compound, space group, system, functional, volume [Å³ per atom]
cubic ordered BaZr0.5Ti0.5O3, Fm-3m, (001) in-plane biaxial strain of -2%, DFT (PBEsol), 13.1
trigonal SrBa2O3, P-3m1, pressurized to 2 GPa, rigid-ion Morse (force field), 18.9
Zr2Sn3S5Se5, P3m1, -, DFT (LDA), 23.1
trigonal GaBiAg2O4, P-3m1, -, DFT (r2SCAN), 14.8
hexagonal PtWS4, P-6m2, (0001) in-plane biaxial strain of -1%, GFN1-xTB (tight binding), 16.5
SnSi7, P-43m, -1% biaxial strain in the (001) plane, GFN1-xTB (tight binding), 22.7
trigonal MoSeS, P-3m1, (0001) in-plane biaxial strain of -0.8%, PET-OMat-S+D3(BJ) (machine-learned potential), 18.4
tetragonal ZrCuBaO4, I4mm, pressurized to 8 GPa, DFT (PBEsol), 12.7
GeSi2O6, C222, -, MACE-MPA-0 (machine-learned potential), 14.8
cubic perovskite MgRbF3, -, -, rSCAN, 13.3
InGaN2, P3m1, -1.5% biaxial strain in the (11-20) plane, DFT (PBEsol), 13.2
trigonal ScGe2SbS5, P3m1, -, DFT (LDA), 20.2
orthorhombic CoHgO2, Pna21, -, PBE+U, 15.0
Cs3Na3O2Br2, Fmmm, -, DFT (PBE), 30.4
TaW2MoS8, Pmm2, -, PBE+D3(BJ), 17.7
trigonal BiSn5Cu3Au3, P3m1, (0001) in-plane biaxial strain of +0.8%, DFT (r2SCAN), 21.5
orthorhombic IrVSi2, Pmc21, (001) in-plane biaxial strain of -3%, DFT (r2SCAN), 13.1
orthorhombic ordered Hf0.25Zr0.25Ti0.5O2, C222, uniaxial [001] strain of +3.6%, DFT (PBEsol), 12.8
tetragonal ordered W0.5Mo0.5Ge0.25Si1.75, P4mm, -, rev-vdW-DF2, 13.9
trigonal ordered MgS0.875Se0.125, P3m1, uniaxial [1-100] strain of +1%, DFT (PBE), 23.6
rhombohedral Au5Sb, R32, -, PW91, 19.0
cubic ordered Cd0.5Zn0.5Ga2O4, F-43m, -, GFN1-xTB (tight binding), 11.9
trigonal Sn2GeSe6, P-31m, -, r2SCAN+D3(BJ), 25.3
In5Sn, R32, -, PW91, 27.7